Calculated properties

crystal & symmetry & functional & energy of mixing from Mg4SnSiO8 and Cd4SnSiO8 in the F-43m structure [meV/atom] \\
\hline
Cd$_2$Mg$_2$O$_8$SiSn & Imm2 & r²SCAN & 42.18 \\